Calculated properties

When a free-standing (011) film of 8 cation layers cut from polar orthorhombic (Pca21) Hf0.5Zr0.5O2 (polar axis c, Hf and Zr in alternate planes, with 1 × (O replaced by N on the positive face and H⁺ added on the negative face) per 37 Å² cell) is calculated with r2SCAN+rVV10 (remark: not checked against measurements), the mean cation Bader charge in cation layer 1 (counted from the polarization's positive face) is 2.53 e, the mean cation Bader charge in cation layer 2 (counted from the polarization's positive face) is 2.61 e, the mean cation Bader charge in cation layer 3 (counted from the polarization's positive face) is 2.65 e, the mean cation Bader charge in cation layer 4 (counted from the polarization's positive face) is 2.66 e, the mean cation Bader charge in cation layer 5 (counted from the polarization's positive face) is 2.67 e and the mean cation Bader charge in cation layer 6 (counted from the polarization's positive face) is 2.67 e. When a free-standing (011) film of 8 cation layers cut from polar orthorhombic (Pca21) ZrO2 (polar axis c, with 1 × (O replaced by 2 Cl) on each face per 38 Å² cell, faces named by its polarization as cut) is calculated with r2SCAN+rVV10 (remark: not checked against measurements; the film left that phase as it relaxed, and what it became depends on the search), the mean cation Bader charge in cation layer 1 (counted from the polarization's positive face) is 2.60 e, the mean cation Bader charge in cation layer 2 (counted from the polarization's positive face) is 2.67 e, the mean cation Bader charge in cation layer 3 (counted from the polarization's positive face) is 2.68 e, the mean cation Bader charge in cation layer 4 (counted from the polarization's positive face) is 2.69 e, the mean cation Bader charge in cation layer 5 (counted from the polarization's positive face) is 2.69 e and the mean cation Bader charge in cation layer 6 (counted from the polarization's positive face) is 2.68 e. When a slab model of the orthorhombic Pbcn HfO2 (001) surface (free-standing, 5 cation layers) (indexed with a = 4.9 Å, b = 5.7 Å, c = 5.2 Å, no adsorbates) is calculated with r2SCAN+rVV10 (remark: not checked against measurements), the mean cation Bader charge in cation layer 1 (counted from the surface, mean of both faces) is 2.60 e, the mean cation Bader charge in cation layer 2 (counted from the surface, mean of both faces) is 2.66 e and the mean cation Bader charge in cation layer 3 (counted from the surface, mean of both faces) is 2.67 e. We ran r2SCAN+rVV10 on a free-standing (10-10) film of 8 cation layers cut from α (corundum, R-3c) Al2O3 (indexed on a 4.8 × 4.8 × 13.0 Å cell, bare) (remark: not checked against measurements) and found that its mean cation Bader charge in cation layer 1 (counted from the surface, mean of both faces) is 2.49 e, its mean cation Bader charge in cation layer 2 (counted from the surface, mean of both faces) is 2.51 e, its mean cation Bader charge in cation layer 3 (counted from the surface, mean of both faces) is 2.51 e and its mean cation Bader charge in cation layer 4 (counted from the surface, mean of both faces) is 2.52 e. We ran r2SCAN+rVV10 on a suspended 6-cation-layer-thick TiO2 membrane cut parallel to the (001) plane of anatase (I41/amd) (pristine surface) (remark: not checked against measurements) and found that its mean cation Bader charge in cation layer 1 (counted from the surface, mean of both faces) is 2.28 e, its mean cation Bader charge in cation layer 2 (counted from the surface, mean of both faces) is 2.36 e and its mean cation Bader charge in cation layer 3 (counted from the surface, mean of both faces) is 2.36 e. We ran r2SCAN+rVV10 on a (11-20) slab in vacuum with 10 cation layers cleaved from bulk wurtzite ZnO (space group P6_3mc) (+2% in-plane biaxial strain, unpassivated) (remark: not checked against measurements) and found that its mean cation Bader charge in cation layer 1 (counted from the surface, mean of both faces) is 1.22 e, its mean cation Bader charge in cation layer 2 (counted from the surface, mean of both faces) is 1.27 e, its mean cation Bader charge in cation layer 3 (counted from the surface, mean of both faces) is 1.26 e, its mean cation Bader charge in cation layer 4 (counted from the surface, mean of both faces) is 1.26 e and its mean cation Bader charge in cation layer 5 (counted from the surface, mean of both faces) is 1.26 e.